First-principles data

At the r2SCAN level, NiPd2Fe [P4/mmm, no. 123] shows a magnetization M of 1.20 μB per atom.
According to HSE06, the (11-20) surface of Hf2GaC [P63/mmc] (4.9 Å film) has a calculated bandgap of 0.00 eV.
According to r2SCAN, TaNb3N4O4 [C2, no. 5] has a hole effective mass mh* harmonically averaged over directions of 0.539 m₀, a G_Hill of 66.33 GPa, a Young's modulus (Voigt–Reuss–Hill average) of 179.5 GPa, an alloy formation enthalpy from the I41md parent compounds TaNO and NbNO of 0.101 meV/atom, a Poisson's ratio νH in the Hill approximation of 0.353 and a polycrystalline P-wave velocity of 6.925 km/s.
At the r2SCAN level, a neutral copper vacancy defect (site 2 of 2) in SrNiCu2 [R3m, no. 160] (supercell of 32 atoms) shows a mean outward relaxation of the nearest neighbours around the defect of -0.002 Å and a largest atomic shift in the host crystal of 0.207 Å.
According to TASK, a substitutional phosphorus impurity at the oxygen site (site 1 of 3) in n = 2 Ruddlesden–Popper Sr3Ti2O7 (1 in every 28 substituted) has a total spin moment per cell of 1 μ_B and a largest atomic spin magnetic moment of 0.377 μ_B.
According to PBEsol, a film, in (101) orientation, of Mg3RhAg2 (≈9-Å-thick layer with the outermost Ag substituted by Au, indices in the ordered crystal's lattice basis) has an E_vac − EF of 3.98 eV.
At the r2SCAN level, the (100) surface of La2Sb [P4/nmm, no. 129] (t_film = 9.2 Å) shows a mean nearest-neighbor separation of 3.265 Å, a slab thickness between the outermost nuclei of 7.382 Å and a smallest interatomic separation of 3.208 Å.
At the MS0 level, a substitutional oxygen impurity at the nitrogen site in Y2SnN [P63/mmc, no. 194] (1 in every 8 substituted) shows a density of electronic states g(E) within roughly 0.4 eV on either side of the Fermi level of 0.346 states/eV per atom.
At the PBEsol level, Bi3InS6 [Cmc21, no. 36] shows a calculated widest DOS gap near the Fermi level EF of 1.411 eV and a calculated ε(lowest unoccupied) − ε(highest occupied) of 1.411 eV.
According to r2SCAN, the (11-20) surface of InAl2BAs4 [R3m, no. 160] (t_film = 7.9 Å) has a γ_surf of 0.49 J m-2.
According to HSE06, CaTiSb2 [R-3m, no. 166] has a density of electronic states g(E) within roughly 0.4 eV on either side of the Fermi level of 0.248 states/eV per atom.
At the HSE06+D3(BJ) level, InGaSeTe [R3m, no. 160] shows a calculated widest DOS gap near the Fermi level EF of 0.637 eV and a calculated ε(lowest unoccupied) − ε(highest occupied) of 0.637 eV.
According to r2SCAN, Mn substituting for Sn in La5Sn3O [P63/mcm] (1 in 12) has a density of electronic states g(E) within roughly 0.4 eV on either side of the Fermi level of 0.593 states/eV per atom, a degree of spin polarisation around EF of -6.44 %, a total spin moment per cell of 0.450 μ_B and a largest atomic spin magnetic moment of 3.780 μ_B.
According to PBEsol+DMFT, Sc2CoSi2 [P4/mbm, no. 127] has a maximum long-time d-shell magnetic moment in the paramagnetic phase of 0.264 μ_B, an instantaneous d-shell moment (maximum over sites) of 1.418 μ_B and a quasiparticle mass enhancement of 1.215.
At the HSE06 level, the (10-10) surface of Ag5Cu4 [P31m, no. 157] (t_film = 12.4 Å) (remark: doubtful: it includes the strain energy of another functional's geometry) shows a γ_surf of 0.97 J m-2.
At the optB88-vdW level, a neutral nitrogen vacancy defect (site 4 of 8) in Y3Sc2In3N8 [Cm, no. 8] (32-atom cell, chemical potentials of the pure elements) (remark: doubtful: it includes the strain energy of another functional's geometry) shows a formation energy of 3.01 eV.
According to HSE06, the (100) surface of CaIrFeGe2 [I-4m2, no. 119] (t_film = 4.1 Å) has a density of electronic states g(E) within roughly 0.2 eV on either side of the Fermi level of 0.300 states/eV per atom, a degree of spin polarisation around EF of 19.19 % and a largest atomic spin magnetic moment of 3.006 μ_B.
At the PET-MAD-S 1.6 (machine-learned potential) level, a substitutional tellurium impurity at the boron site in In2Ga2BAs5 [I-4m2, no. 119] (1 in every 5 substituted) shows a substitution energy of -1.26 eV.
At the r2SCAN level, the (110) surface of SrCa2Zn3 [P4/mmm, no. 123] (t_film = 5.2 Å) shows an E_vac − EF of 2.94 eV.
According to PBEsol+D3(BJ), a substitutional lanthanum impurity at the strontium site in LiSrP [P-6m2, no. 187] (1 in every 8 substituted) (remark: doubtful: it includes the strain energy of another functional's geometry) has a substitution energy of -0.07 eV.
According to HSEsol, the (110) surface of TiV2 [I4/mmm, no. 139] (t_film = 10.7 Å) (remark: doubtful: it includes the strain energy of another functional's geometry) has a γ_surf of 2.53 J m-2.
At the PBEsol level, La2PtPdAs2 [P-6m2, no. 187] shows a V/N of 21.8 Å^3/atom.
According to r²SCAN+D3(BJ)-ATM, the (001) surface of YGaF6 [Fm-3m, no. 225] (t_film = 4.1 Å) has a calculated lowest direct bandgap of 5.202 eV.
According to r2SCAN, a substitutional zirconium impurity at the tungsten site (11-fold site) in WAl3 [C2/m, no. 12] (x_Zr = 25%) has a density of electronic states g(E) within roughly 0.4 eV on either side of the Fermi level of 0.324 states/eV per atom.